compound & space group & case & method & result & measured \\
\hline
TaNb5Sb6 & Cm & Si substituting for Sb (site 1 of 6), 8.33% Si & DFT (r2SCAN) & lattice constant a 12.77 Å; lattice constant b 3.688 Å; lattice constant c 11.11 Å; mean distance from the doped site to its 6 nearest neighbours 2.647 Å; change in volume per atom -1.712 % & - \\
Ta$_4$ZrC$_5$ & C2/m & - & DFT (r2SCAN) & lattice constant a 10.57 Å; lattice constant b 3.184 Å; lattice constant c 7.815 Å & - \\
Ge$_6$Si & P1 & $\mathrm{Al_{Ge}}$ center (site 1 of 12), 1-in-24 replacement & DFT (PBEsol) & lattice constant a 3.977 Å; lattice constant b 6.923 Å; lattice constant c 12.04 Å; mean distance from the doped site to its 4 nearest neighbours 2.462 Å; change in volume per atom 0.388 % & - \\
Heusler Ni$_2$MnSb & Fm-3m & - & DFT (PBEsol) & lattice constant a 5.969 Å & a = 6.001 Å (L2_1) \\
Fe$_2$B & I4/mcm & $\mathrm{C_{B}}$ center, doped with 12.5% carbon & DFT (PBEsol) & lattice constant a 4.961 Å; lattice constant c 4.180 Å; mean distance from the doped site to its 10 nearest neighbours 2.116 Å; change in volume per atom -0.394 % & - \\
tetragonal ZrO$_2$ & - & $\mathrm{Bi_{Zr}}$ center, 1-in-8 replacement & DFT (LDA) & lattice constant a 3.587 Å; lattice constant c 5.171 Å; mean distance from the doped site to its 8 nearest neighbours 2.300 Å; change in volume per atom 3.091 % & - \\
Ti$_3$HfN$_4$ & R-3m & $\mathrm{O_{N}}$ center (next to 3 Hf and 3 Ti), 1-in-16 replacement & DFT (r2SCAN) & lattice constant a 3.061 Å; lattice constant c 29.81 Å; mean distance from the doped site to its 6 nearest neighbours 2.259 Å; change in volume per atom 0.191 % & - \\
HfGe$_2$TiO$_8$ & Cmmm & $\mathrm{Sb_{Ge}}$ center, 1-in-4 replacement & DFT (PBE) & lattice constant a 6.571 Å; lattice constant b 6.659 Å; lattice constant c 6.082 Å; mean distance from the doped site to its 6 nearest neighbours 2.044 Å; change in volume per atom 3.760 % & - \\
Al5PAs2Sb2 & P1 & Ge substituting for As (site 1 of 2), 1 in 6 & DFT (PBE) & lattice constant a 4.117 Å; lattice constant b 5.933 Å; lattice constant c 11.03 Å; mean distance from the doped site to its 4 nearest neighbours 2.474 Å; change in volume per atom 0.125 % & - \\
Al$_3$Ga$_2$P$_4$As & R3m & - & DFT (PBEsol) & lattice constant a 3.890 Å; lattice constant c 47.63 Å; density 3.345 g/cm³; mean distance to the nearest neighbour 2.370 Å; shortest distance between two atoms 2.356 Å & - \\
Mo$_2$W$_2$TaC$_5$ & P3m1 & vanadium-for-W substitution (site 1 of 2), 1-in-8 replacement & DFT (PBEsol) & lattice constant a 2.912 Å; lattice constant c 14.11 Å; mean distance from the doped site to its 6 nearest neighbours 2.166 Å; change in volume per atom -0.573 % & - \\
SnSi2O6 & C2 & - & DFT (PBEsol) & lattice constant a 9.199 Å; lattice constant b 4.871 Å; lattice constant c 5.688 Å & - \\